Calculated properties

rev-vdW-DF2 run on H adsorbed on Si-terminated Mo3Si(110), most favorable site of the most weakly adsorbed atom at a surface coverage of 10.3 H atoms per nm² (7 per supercell), the rest left on the surface finished: vibrational frequency of H in the fixed host (lowest of three modes) = 473 cm⁻¹, vibrational frequency of H in the fixed host (middle of three modes) = 981 cm⁻¹, vibrational frequency of H in the fixed host (highest of three modes) = 1361 cm⁻¹
rev-vdW-DF2 run on transition state for diffusion of H into the Si-terminated C49-TiSi2(021) surface, axes a < c < b, the most weakly bound atom of an adsorbed layer of 9.8 H atoms/nm² (8 per cell), with the others left on the surface, between its most stable site on the surface and that up to 2.37 Å deep (remark: the real surface would probably be partly covered by its own adatoms) finished: vibrational frequency of H in the fixed host (lower of two modes across the path) = 1407 cm⁻¹, vibrational frequency of H in the fixed host (higher of two modes across the path) = 1594 cm⁻¹